| crystal | case | method | remark | result |
|---|---|---|---|---|
| SiHMe(OEt)2 adsorbed on hydroxylated α-Al2O3(0001), with 15.3 bridging OH per nm² | molecular adsorption, coverage 0.73 nm⁻² | r2SCAN+rVV10 | not checked against measurements | Ead (negative values indicate attraction to the surface) -1.06 eV |
| Al(CH3CH(CH2)CH3)3 adsorbed on Al-terminated RuAl(100) precovered with 14.9 Al per nm² | slab area 1.61 × 10⁻¹⁴ cm² per cell | rev-vdW-DF2 | this method missed its lab check on clean surfaces; an adsorbed state may be short-lived; the layer is metastable | adsorption energy, with more negative values meaning stronger binding -1.20 eV |
| Si2Cl6 adsorbed on Co/Si-terminated CoSi2(110) | - | RPBE//rev-vdW-DF2 | the same calculation in rev-vdW-DF2 missed its lab check | adsorption energy, with more negative values meaning stronger binding 0.61 eV; formation energy E_f with respect to gaseous HCl, SiH₄ and H₂ -3.41 eV |
| HfCp(NMe2)3 adsorbed on amorphous Si3N4 with 4.3 NH2 and 4.3 NH per nm² | coverage 0.86 per nm², intact | RPBE-D3//r2SCAN+rVV10 | not checked against measurements; one small patch, and a learned potential made the glass; the surface is metastable, as it has a lower form | Ead (negative values indicate attraction to the surface) -1.01 eV |